Compound  Symmetry  Case  Functional  Remark  Result  measured
CdPbS₂  No. 1  S_Pb⁰ (site 3 of 3), 24-atom simulation cell, with respect to the elemental phases  PBEsol  -  defect formation enthalpy ΔHf 1.96 eV  -
ordered CdS₀.₅Se₀.₅(11-20) slab  No. 156  d_slab = 8.4 Å  PET-OMAD-S (machine-learned potential)  -  specific surface energy 0.32 J/m²  -
Bi₂YLa(11-20) slab  No. 166  d_slab = 4.5 Å  r2SCAN+SOC  -  specific surface energy 0.81 J/m²  -
Sr2Cu2CoO2S2  I4/mmm  (100) surface, 5.7 Å film  HSE12  doubtful  ionization energy 4.16 eV  -
Ni₁₂Hf₂Si₇  No. 147  Ge_Si (6-fold site), 1 of 14 replaced  PBEsol  -  ΔE_sub 0.44 eV  -
NbV4W5  P4/mmm  (110) surface, 6.5 Å film  LDA  doubtful: it includes the strain energy of another functional's geometry  specific surface energy 3.53 J/m²  -
Al₃Ni₂Sc  No. 194  Al_Ni⁰, calculated in a cell of 48 atoms  AM05  -  density of states within about 0.4 eV of the Fermi energy 0.443 states/eV per atom  -
Mo₂Ta₂Se₅Te₃  No. 156  V_Se⁰ (site 2 of 5), calculated in a cell of 36 atoms  HSE06  -  density of states within about 0.4 eV of the Fermi energy 0.156 states/eV per atom; spin polarization ratio near the Fermi energy -44.12 %; total spin magnetic moment of the cell 5.52 μ_B; largest local magnetic moment (spin contribution) 0.540 μ_B  -
ZrIr3B4  P63/m  -  r2SCAN+SOC  -  density of states within about 0.4 eV of the Fermi energy 0.273 states/eV per atom  -
CaMgGe  P4/nmm  -  r2SCAN+D3(BJ)  -  calculated largest eigenvalue gap in the neighborhood of the Fermi level 0.333 eV; calculated electronic gap between occupied and empty levels 0.333 eV  -
Cu2O3  Cmmm  Zn substituting for Cu (site 2 of 3), 1 in 12  PBEsol+DMFT  -  maximum PM-phase persistent d-shell moment 0.369 μ_B; highest instantaneous on-site magnetic moment of the d electrons 1.030 μ_B  -
Ga₂NiCa(110) slab  No. 63  d_slab = 7.4 Å  r2SCAN  -  ⟨dNN⟩ 2.486 Å; film thickness (nucleus to nucleus) 5.542 Å; minimum nearest-neighbour distance 2.333 Å  -
wurtz-stannite CdLi₂GeS₄(110) slab  -  d_slab = 10.2 Å  PBEsol  -  calculated direct gap Eg,dir 2.613 eV  bulk CdLi2GeS4 (Pmn21): band gap 3.15 eV
TaO (tantalum monoxide)  No. 221  (110) surface, d_slab = 9.9 Å  HSE06  -  density of states within about 0.2 eV of the Fermi energy 0.344 states/eV per atom  -
CdI2-type titanium ditelluride  -  2D form, 2-layer  PBEsol  -  density of states within about 0.2 eV of the Fermi energy 0.467 states/eV per atom  -
MnCaBaTe₃  No. 63  Sb_Te (6-fold site), 1 of 18 replaced  WC  not the ground state; doubtful: it includes the strain energy of another functional's geometry  ΔE_sub 1.47 eV  -
CdCs₂S₂  No. 72  Cl_S, 1 of 12 replaced  HSE06  -  calculated largest eigenvalue gap in the neighborhood of the Fermi level 1.651 eV; calculated electronic gap between occupied and empty levels 0.910 eV; total spin magnetic moment of the cell 1 μ_B; largest local magnetic moment (spin contribution) 0.177 μ_B  -
ordered Nb₂Se₀.₂₅S₀.₇₅  No. 107  -  HSE06+D3(BJ)  -  calculated bandgap energy 0.00 eV  -
Al₂Cu₃Y₂  No. 12  -  HSE06  -  density of states within about 0.4 eV of the Fermi energy 0.444 states/eV per atom; frequency of the highest optical mode at Γ in the computed cell 289.0 cm^-1  -
ordered Sn₁.₅Si₁.₅N₄  No. 9  -  r2SCAN  -  ρ 4.909 g/cm³; ⟨dNN⟩ 1.802 Å; unit-cell edge length a 8.546 Å; lattice parameter b 14.66 Å; cell length c 5.971 Å; β (conventional cell) 91.85 °  -
ZrS₂I₂  No. 12  -  r2SCAN+D3(BJ)-ATM  -  mean atomic volume 31.9 Å3/atom  -
CaBaGeS₄  No. 11  N_S (site 1 of 3), 1 of 16 replaced  HSE06  -  ΔE_sub 3.54 eV  -
Ti₂HfN₃  No. 129  V_Hf⁰, 48-atom simulation cell, with respect to the elemental phases  HSE06  doubtful: it includes the strain energy of another functional's geometry  defect formation enthalpy ΔHf 2.29 eV  -
Mo₄TaSi₃  No. 15  V_Ta⁰, calculated in a cell of 32 atoms  HSE06  -  density of states within about 0.4 eV of the Fermi energy 0.442 states/eV per atom  -